formula; space group; system; theory; remark; result
isolated Nb adatom on the bare ZrN(100) surface; -; -; RPBE; "the same calculation in r2SCAN+rVV10 missed its lab check on metal adatoms; the program warned about an electronic state"; adsorption energy relative to the free atom (negative = bound) -3.355 eV
Ge dangling bond with O_3 back-bonding and an added H, near the GeO2-on-Ge(111) interface; -; d_int = 5.9 Å (in a-GeO2, from interface #2); hybrid DFT (HSE06); "one site in one model; its depth differs with its charge; a lower structure may be missing; not checked against measurements"; energy change on passivation, with atoms exchanged with H2 molecules and the Fermi level at the centre of the germanium band gap (negative if energy is released) -1.26 eV
non-crystalline Ta2O5 with 4.7 surface OH per nm²; -; "reaction O-Ti(NMe2)3* + H2O → O-Ti(NMe2)2(OH)* + HNMe2 (co-reactant's ligand exchange; following O-H* + Ti(NMe2)4 → O-Ti(NMe2)3* + HNMe2; the grafted Ti is bonded to two O and one OH of the surface), periodic surface cell, 1.27 nm²"; HSE06-D3(BJ)//r²SCAN+rVV10; "not checked against measurements; one patch of a glass that a learned potential made; other bonds change too"; "reaction energy ΔE, separated reactants → separated products -0.42 eV; E(adsorbed products) − E(separated reactants), before desorption -1.05 eV; desorption energy of the gas-phase product 0.63 eV"
reaction TaBr* → Ta* + Br* on Al-terminated Al3Ta(110) precovered with 6.5 Al per nm²; -; cell cross-section 1.4 nm^2; rev-vdW-DF2; "this method missed its lab check on clean surfaces' barriers; an adsorbed state may be short-lived; the barrier may be too high, as the path starts above the reactants' lowest state; the surface itself rearranges"; ETS − E(separately adsorbed products) 0.35 eV
gaseous NbF5(OMe2); -; name: (dimethyl ether)pentafluoroniobium; ωB97M-V//ωB97X-D3(BJ); not checked against measurements; "vertical ionization energy 11.74 eV; IP_ad (cation is a complex of weakly interacting fragments) 10.41 eV; vertical electron affinity 0.64 eV; adiabatic electron affinity 1.50 eV; anion vertical detachment energy 2.27 eV"
β-Si3N4(0001) with surface densities of 6.0 NH2/nm² and 6.0 NH/nm²; -; "etch step (*N)2SiF2 + HCl(g) → (*N)SiClF2 + *NH (HCl breaking the Si-N back bond; once the site has reacted with 1 HF; the site also has a dative bond to *NH2), 1.50 nm^2 surface supercell"; rev-vdW-DF2//r²SCAN+rVV10; "not checked against measurements; other bonds change too"; reaction energy from the separated reactants to the product, at the best site found -0.96 eV
amorphous In-Ga-Zn oxide (In:Ga:Zn = 3:2:1); -; O atom (bonded to 2 In and 2 Ga at 1.86 to 2.37 Å), defect-free, quenched sample 8; r²SCAN with semicore states; "such values missed their lab check; a learned potential made the glass; the sign means little, as η is near 1"; ¹⁷O quadrupole coupling constant (C_Q) -3.09 MHz
α-Al2O3; -; N–Ge defect pair (N_O–Ge_Al), charge +1, spin 1/2, about C1 symmetry, nucleus: N with 1 Ge at 1.85 Å and 3 Al at 1.92 to 2.10 Å, part of the defect and with the most spin; hybrid DFT (HSE06); -; p contribution to the site's PAW-sphere spin magnetisation 0.532 electrons
isolated Pb atom on free-standing monolayer 1H-MoS2 with one Nb-for-Mo substitution; -; -; rev-vdW-DF2 on r²SCAN+rVV10 geometries; the same calculation in r2SCAN+rVV10 missed its lab check; "E_bind at the most favourable binding site, free-atom reference, positive when bound 2.62 eV; saddle-point energy for passing through, measured from the free-atom limit 5.22 eV; most favorable site energy, adatom on the perfect sheet as reference -1.45 eV; energy relative to an adatom on the pristine sheet at the transition state for passing through 6.39 eV"
α-cristobalite SiO2(101) at a hydroxyl coverage of 4.9 nm⁻² (one OH per silanol Si); -; "reaction O-SiH2(NMe2)* + H2O → O-SiH2(OH)* + HNMe2 (co-reactant's ligand exchange; following O-H* + SiH2(NMe2)2 → O-SiH2(NMe2)* + HNMe2; the grafted Si is bonded to one O of the surface), slab area 1.63 nm² per cell"; r²SCAN+rVV10; -; "zero-point energy correction to the activation barrier from the adsorbed state 0.01 eV; ZPE correction to the TS energy (relative to separated reactants) 0.12 eV; ΔE_ZPE for reactant adsorption before reaction 0.11 eV; zero-point energy correction to the reaction energy (separated reactants to separated products) 0.09 eV"
amorphous mixed oxide of indium, gallium and zinc in the atomic proportions 1:3:6; -; "Zn atom (bonded to 3 O and 1 H; to 5 O without the defect; 1.70 Å from the defect) at interstitial H (charge -1; as H on metal; nearest metals Zn at 1.7 Å, Zn at 1.7 Å, Ga at 2.9 Å, Zn at 3.1 Å and Ga at 3.4 Å)"; DFT (r2SCAN); "such values missed their lab check; a learned potential made the glass; usually not the lowest form at this charge"; "⁶⁷Zn NMR quadrupolar coupling parameter C_Q -21.8 MHz; η (EFG) 0.39"
Ta4N5; #87; F at a vacancy trap on the Ta sublattice; PBEsol on rescaled r²SCAN geometries; not checked against measurements; "log10 of the vacancy concentration per host atom required to trap 50% of the F at 100 °C -15.6; log10 of the vacancy concentration per host atom required to trap 50% of the F at 400 °C -8.8; log10 of the vacancy concentration per host atom required to trap 50% of the F at 800 °C -5.6"
monoclinic HfO2; P21/c; Si on Hf's site next to W on Hf's site, net spin 1 μB at charge +3 and 0 μB at charge +2; DD-r²SCAN; "the same atoms are lower as another defect; from an extrapolated curve; such values missed their lab check"; "Franck–Condon energy EFC in final charge state +3, from the ground-state geometry of initial charge state +2 1.25 eV; mean number of phonons emitted (Huang–Rhys factor) on relaxing in charge state +3 from the charge +2 geometry 39"
4H-SiC; P63mc; Ir on C's site, 4H polytype, quasi-cubic (k) C site, charge -1, Ir relaxed off the site, no free-carrier scattering, 1e20 defects/cm³; r²SCAN + T-matrix and Boltzmann transport; "this method missed its lab check on dopants that give free carriers; the defect's scattering is probably a little low"; "average rate of phonon scattering by defects at 2 THz 6.6 ns⁻¹; average rate of phonon scattering by defects at 3 THz 200 ns⁻¹; average rate of phonon scattering by defects at 4 THz 590 ns⁻¹; average rate of phonon scattering by defects at 6 THz 94 ns⁻¹; average rate of phonon scattering by defects at 8 THz 110 ns⁻¹; average rate of phonon scattering by defects at 12 THz 130 ns⁻¹"
reaction Si3H8* + F* → SiH3SiH2SiH2* + HF* on Ru/Si-terminated CsCl-type RuSi(110) precovered with 12.3 F per nm²; -; cell cross-section 0.97 nm^2; harmonic transition-state theory on optB88-vdW//rev-vdW-DF2; "the same calculation in rev-vdW-DF2 missed its lab check on clean surfaces' barriers; the surface itself rearranges; the layer rearranges into a lower form than its reference; an adsorbed state may be short-lived; it may split as it lands; the layer has a lower arrangement that the search missed; the barrier may be too high, as the path starts above the reactants' lowest state; may include a further rebuilding of the surface"; "log10 of the site-normalized forward rate constant in s⁻¹ at unit coverages, 200 °C -14.0; log10 of the site-normalized forward rate constant in s⁻¹ at unit coverages, 300 °C -9.6; log10 of the site-normalized forward rate constant in s⁻¹ at unit coverages, 400 °C -6.5"
a regular Si-Si bond with added H and NH2 near the interface of nitrided SiO2 on Si(001); -; 1.2 Å into the Si from interface 1; HISS; "one site in one model; shallow levels aren't counted; a lower structure may be missing"; thermodynamically stable charge state across the entire band gap of Si 0.00 e
gas-phase dissociative ionization e⁻ + Sc(OH)(OiPr)2 → Sc(OH)(OiPr) + OiPr⁺ (rearranged) + 2 e⁻; -; -; PBE0-D3(BJ)//ωB97X-D3(BJ); not checked against measurements; 0 K thermochemical limit for the reaction 10.43 eV
bixbyite In2O3; Ia-3; N on O's site next to N on O's site, charge +2, spin 1, about C2 symmetry, nucleus: In with 6 O at 2.12 to 2.23 Å, 4.83 Å from the atom with the most spin, mean of 2 alike; hybrid DFT (HSE06); the isotropic part lacks core polarization; "Fermi contact hyperfine parameter a of ¹¹⁵In 5.60 MHz; anisotropic ¹¹⁵In hyperfine interaction constant b (A∥ = a + 2b) 0.52 MHz"
amorphous oxide of In and Ga in the atomic ratio 1:2; -; "O atom (bonded to 1 In and 2 Ga; 3.69 Å from the defect) at an O vacancy (charge +2; the missing O was bonded to 2 In and 2 Ga; nearest metals Ga at 2.3 Å, In at 2.4 Å, Ga at 2.4 Å, In at 2.4 Å and Ga at 3.3 Å)"; HSE06 on r²SCAN geometries; "such values missed their lab check; a learned potential made the glass"; ¹⁷O quadrupole coupling constant (C_Q) 5.92 MHz
amorphous mixed oxide of indium, gallium and zinc in the atomic proportions 1:4:1; -; "Ga atom (bonded to 6 O; 3.47 Å from the defect) at interstitial H (charge +1; as a hydroxyl; nearest metals Ga at 2.3 Å, In at 2.8 Å, Ga at 3.0 Å, Zn at 3.1 Å and Ga at 3.2 Å)"; DFT (r2SCAN); "such values missed their lab check; a learned potential made the glass; includes a lasting rearrangement of the glass; the sign means little, as η is near 1"; "NQCC C_Q for Ga-71 -17.7 MHz; η (EFG) 0.92"
AlH2(CH2CHCH2) adsorbed on Al-terminated NiAl(100); -; -; rev-vdW-DF2; "this method missed its lab check on binding energies; some starts fell apart, so it may be short-lived"; "adsorption Gibbs free energy ΔG_ads(T, p) at T = 200 °C and p = 10 Pa, harmonic approximation -1.84 eV; adsorption Gibbs free energy ΔG_ads(T, p) at T = 300 °C and p = 10 Pa, harmonic approximation -1.54 eV; adsorption Gibbs free energy ΔG_ads(T, p) at T = 400 °C and p = 10 Pa, harmonic approximation -1.24 eV"
amorphous oxide of In and Zn in the atomic ratio 1:5; -; "In atom (bonded to 5 O; to 6 O without the defect; 2.39 Å from the defect) at an O vacancy holding one H (charge +1; as H on metal; the missing O was bonded to 2 In and 2 Zn; nearest metals Zn at 2.0 Å, In at 2.2 Å, Zn at 2.3 Å, In at 2.4 Å and In at 2.8 Å)"; DFT (r2SCAN); "not checked against measurements; a learned potential made the glass; without the cell's charged background, about 0.2 eV higher per unit of positive charge; with the core hole its sign may differ"; "In 1s XPS binding energy shift (initial-state approximation) referenced to the mean of all In sites in the defect-free film 0.00 eV; In 1s binding energy shift in the initial-state approximation, relative to the same atom without the defect 0.42 eV"
NH2/H-terminated Si(100)-(2×1) (one of each per dimer, all NH2 on the same side of the dimer row); -; band of the antisymmetric N-H stretch of weakly hydrogen-bonded NH2 bonded to Si (one mode per cell) at the reacting site after the step N-H* + SiMe3(NMe2) → N-SiMe3* + HNMe2, supercell cross-section 1.2 nm²; DFT (PBEsol); "not checked against measurements; the product may have lower forms"; IR intensity per cell with the field normal to the surface 4.2 km/mol
amorphous oxide of Ga and Zn in the atomic ratio 1:5; -; "Zn atom (bonded to 5 O; 3.53 Å from the defect) at an O vacancy (charge 0; the missing O was bonded to 4 Zn; nearest metals Zn at 1.5 Å, Zn at 1.8 Å, Zn at 1.9 Å, Zn at 2.5 Å and Zn at 3.3 Å)"; DFT (r2SCAN); "such values missed their lab check; a learned potential made the glass; the sign means little, as η is near 1"; "⁶⁷Zn NMR quadrupolar coupling parameter C_Q 7.6 MHz; η (EFG) 0.92"